Computed values

According to r²SCAN, MgRhCu2 (I-4m2, tetragonal) has a resistivity at 300 K of 8 μΩ cm.

At the PBEsol level, La2Pt2SbP (P3m1) (remark: doubtful) shows a resistivity at 300 K of 85 μΩ cm.

According to PBEsol, SrMg2Rh (R3m) has a resistivity at 300 K of 22 μΩ cm.

According to PBEsol, TaNb3Mo4 (Pmm2, orthorhombic) has a resistivity at 300 K of 61 μΩ cm.

At the PBEsol level, Ti3AlB4 (Pmmm, orthorhombic) shows a resistivity at 300 K of 23 μΩ cm.

According to r²SCAN, HfZrMoAu (P4mm) (on the lattice of HfZrMoRh) has a resistivity at 300 K of 22 μΩ cm.

At the r²SCAN level, Rh2AgIn3 (P4/mmm, tetragonal) shows a resistivity at 300 K of 16 μΩ cm.

At the r²SCAN level, LaV2Si2C (P4/mmm, tetragonal) shows a resistivity at 300 K of 42 μΩ cm.

According to r²SCAN, WMo2VC4 (Pmm2, orthorhombic) has a resistivity at 300 K of 29 μΩ cm.

At the PBEsol level, Ag2Si (R-3m) (on the lattice of Li2Si) shows a resistivity at 300 K of 17 μΩ cm.

At the PBEsol level, Sc4SbS4 (I4/m, tetragonal) (on the lattice of Sc4AsS4) shows a resistivity at 300 K of 32 μΩ cm.

At the PBEsol level, SrLaZn2Ga2 (P-3m1, trigonal) shows a resistivity at 300 K of 50 μΩ cm.

According to r²SCAN, Nb2V2CN3 (P2/m) has a resistivity at 300 K of 42 μΩ cm.

According to r²SCAN, BaZn5 (P6/mmm, hexagonal) has a resistivity at 300 K of 26 μΩ cm.

At the r²SCAN level, CaMg2Ni2 (I4/mmm, tetragonal) shows a resistivity at 300 K of 11 μΩ cm.

As measured, NbN (cubic, Fm-3m) has a resistivity of 58 μΩ cm. At the PBEsol level, δ′-NbN (P63/mmc, hexagonal) shows a resistivity at 300 K of 15 μΩ cm.

At the PBEsol level, PtAl3 (P21/m, monoclinic) shows a resistivity at 300 K of 20 μΩ cm.

At the r²SCAN level, IrCuIn4 (P4/mmm, tetragonal) shows a resistivity at 300 K of 10 μΩ cm.

According to PBEsol, Nb4Ti3Mo2 (P-3m1) (on the lattice of Nb4W3Mo2) (remark: doubtful) has a resistivity at 300 K of 57 μΩ cm.

At the r²SCAN level, BaRu2SiP (I4mm, tetragonal) shows a resistivity at 300 K of 20 μΩ cm.

At the r²SCAN level, BaSrZn2SiSn (P3m1) (remark: doubtful) shows a resistivity at 300 K of 75 μΩ cm.

According to PBEsol, V4N (Cmmm, orthorhombic) (remark: doubtful: it relaxed to a cell whose proportions differ from the given one's by over 8%) has a resistivity at 300 K of 16 μΩ cm.

According to r²SCAN, RhAl3 (Pm-3n, cubic) has a resistivity at 300 K of 21 μΩ cm.

Experiment gives unstrained TiSi2 (C49, Cmcm) a resistivity of 60 μΩ cm. According to r²SCAN, TiSi2 (Cmcm) (on the lattice of ZrSi2) has a resistivity at 300 K of 34 μΩ cm.

At the r²SCAN level, TaAu3Al2 (P4/mmm, tetragonal) shows a resistivity at 300 K of 19 μΩ cm.

According to PBEsol, ScPd2Mg2 (P-3m1) has a resistivity at 300 K of 14 μΩ cm.

At the PBEsol level, Hf2PdN (P63/mmc, hexagonal) shows a resistivity at 300 K of 39 μΩ cm.

According to PBEsol, MgY3O (Pm-3m, cubic) has a resistivity at 300 K of 29 μΩ cm.

According to r²SCAN, Ir2CuAl (P4/mmm, tetragonal) has a resistivity at 300 K of 18 μΩ cm.

At the r²SCAN level, Sc6Sn2O (P-3m1, trigonal) shows a resistivity at 300 K of 72 μΩ cm.

According to PBEsol, Mo3Rh2Cu3 (P-4m2) has a resistivity at 300 K of 36 μΩ cm.

At the r²SCAN level, LaScIn4 (P6/mmm, hexagonal) shows a resistivity at 300 K of 63 μΩ cm.